Computed values

## Pb5Sn2S4Se3 (space group C2), substitutional As on the S site (site 1 of 4), on 1 of 8 sublattice sites
r2SCAN meta-GGA results
remark: doubtful: it includes the strain energy of another functional's geometry
substitution energy: 1.17 eV

## SrFe2As2 (space group I4/mmm), (101) surface, 7.5 Å film
DFT (PBEsol) results
remark: doubtful: it includes the strain energy of another functional's geometry
surface energy per unit area: 1.28 J/m^2

## LiMg7 (space group P-6m2), substitutional Zn on the Mg site (site 1 of 4), on 1 of 28 sublattice sites
PET-OMat-S (machine-learned potential) results
substitution energy: -0.04 eV

## BAs (space group P6_3/mmc), two-dimensional (2D) nanosheet, 4 monolayers
rev-vdW-DF2 results
remark: doubtful
work function φ: 5.16 eV

## SnO (space group Pmn2_1), two-dimensional (2D) nanosheet, 4 monolayers
optB86b-vdW results
ionization potential (IP): 5.07 eV
lab value: SnO (P4/nmm): ionisation energy = 4.65 eV (film, p-type, measured in air, photoelectron spectroscopy in air)

## Ti2AlSi2Ge (space group C2)
DFT (PBEsol) results
cell volume per atom: 14.8 Å³/atom

## InGaAlN3 (space group Cm), neutral In vacancy (site 1 of 2), 24-atom simulation cell
r2SCAN meta-GGA results
total magnetization of the cell: 3 μB
largest atomic spin magnetic moment: 0.636 μB

## FeCoNi (space group I4mm), (100) surface plane, 6.2-Å-thick slab
SevenNet-0 (machine-learned potential) results
surface energy per unit area: 2.21 J/m^2